Computed values

NaAgGa2Te4 (I-42m)
functional: PET-OMat-S+D3(BJ) (machine-learned potential)
Voigt–Reuss–Hill shear modulus: 6.69 GPa
Hill Young's modulus E_H: 18.88 GPa
stiffness matrix element C11: 40.64 GPa
stiffness matrix element C12: 33.45 GPa
stiffness matrix element C13: 29.95 GPa
stiffness matrix element C33: 56.84 GPa

Se2 Zr1 (P-6m2, hexagonal)
functional: SevenNet-l3i5 (machine-learned potential)
remark: doubtful: it includes the strain energy of another functional's geometry
heat of formation: -1.28 eV/atom